Simulation summary

| Compound | Symmetry | Case | Method | Remark | Result |
|---|---|---|---|---|---|
| SiGe | R-3m | - | DFT-PBE | - | atomic volume 22.0 A^3/atom |
| rhombohedral MgCdZn4S6 | R3m | - | MACE-MPA-0 (machine-learned potential) | - | elastic modulus C44 20.64 GPa; VRH Poisson's ratio 0.324; polycrystalline longitudinal sound velocity 5.061 km s⁻¹; transverse wave speed cT in a polycrystalline solid 2.582 km s⁻¹; θD^el 309.0 K |
| monoclinic ordered MgSn0.5Ge0.5N2 | Pc | - | mBJ | - | reciprocal of the direction-averaged inverse hole effective mass 0.713 m₀ |
| Sc2AgTiN4 | P-6m2 | - | DFT (LDA) | - | DOS near EF (about ±0.2 eV) 0.210 states/eV per atom |
| monoclinic MnFe4Ni11 | Cm | - | DFT-PBE | - | a-axis lattice constant 7.993 Å; b lattice parameter 3.547 Å; length of lattice vector c 12.83 Å; density ρ 8.509 g/cm³; average nearest-neighbor distance 2.488 Å; conventional unit cell angle β 97.48 ° |
| cubic CsCdCl3 | Pm-3m | +3% biaxial strain in the (001) plane, other dimensions held | r2SCAN+D3(BJ) | - | strain energy Es 11.54 meV atom⁻¹; avg. in-plane stress (+ = tension) 2.237 GPa |
| CdZn4S5 | R3m | +2% uniaxial strain along [0001] | PET-OMat-S (machine-learned potential) | - | atomic volume 21.5 A^3/atom |
| SnTe5 | - | isolated sheet | DFT (r2SCAN) | - | theoretical energy gap 0.00 eV |
| PbCO4 | P4/nbm | - | DFT-PBE | - | heat of formation -0.77 eV/atom |
| hexagonal WTiTe4 | P-6m2 | - | optB88-vdW | - | heat of formation -0.36 eV/atom |
| CaZrCd4Sb4 | P2/m | -0.5% biaxial strain in the (001) plane | PET-OMAD-S (machine-learned potential) | doubtful: it relaxed to a cell whose proportions differ from the given one's by over 8% | atomic volume 26.3 A^3/atom |
| Cs2TiWI6 | P-3m1 | - | DFT-PBEsol | - | DOS near EF (about ±0.2 eV) 0.445 states/eV per atom |
| monoclinic TaVO5 | P2/m | ε_biax = +2% in the (001) plane | DFT-PBEsol | doubtful | me* 1.38 m₀ |
| Fe2CoMn2 | I4mm | - | PET-OMat-S (machine-learned potential) | - | elastic modulus C44 120.5 GPa; VRH Poisson's ratio 0.264; polycrystalline longitudinal sound velocity 5.711 km s⁻¹; transverse wave speed cT in a polycrystalline solid 3.232 km s⁻¹; θD^el 477.4 K |
| trigonal ordered Cd0.5Zn0.5Te | P3m1 | - | GW (G0W0@PBE) | - | theoretical smallest valence-to-conduction band gap at the same k-point 1.569 eV |
| Cd4ZnS5 | Imm2 | - | DFT (LDA) | - | reciprocal of the direction-averaged inverse hole effective mass 0.259 m₀ |